- Fr2K2OCl2 (space group I4/mmm): DFT (r2SCAN) mass density 4.228 g/cm3, average nearest-neighbor distance ⟨dNN⟩ 2.884 Å, a-axis length 5.202 Å, unit cell dimension c 17.74 Å, mean bond length between the Cl site and its 9 nearest neighbours 3.598 Å
- trigonal Hf₂Ti₃NbN₆ (space group P3̄m1): PET-MAD-S 1.6 (machine-learned potential) modulus of rigidity (Hill average) 137.4 GPa, Young's modulus (Voigt–Reuss–Hill average) 347.4 GPa, C11 409.6 GPa, C12 134.8 GPa, C13 182.1 GPa, C33 387.7 GPa